DFT results

When Sr7Sn(BO3)6 [R-3] is calculated with r2SCAN meta-GGA, the Sr phonon band center is 133 cm^-1, the Sn phonon band center is 214 cm^-1, the B phonon band center is 896 cm^-1 and the O phonon band center is 466 cm^-1.

When Sr₃P₄O₁₃ [#2] is calculated with r2SCAN meta-GGA, the Sr phonon band center is 128 cm^-1, the P phonon band center is 640 cm^-1 and the O phonon band center is 511 cm^-1.

We ran r2SCAN meta-GGA on URuGa intermetallic [#189] and found that its U phonon band center is 85 cm^-1, its Ru phonon band center is 113 cm^-1 and its Ga phonon band center is 166 cm^-1.

We ran r²SCAN+rVV10 on In₃AsS₃ [#8] and found that its In phonon band center is 122 cm^-1, its As phonon band center is 182 cm^-1 and its S phonon band center is 231 cm^-1.